compound; symmetry; system; functional; surface energy [J/m2]
AcSn3; R-3m; (0001) surface; r²SCAN; 0.49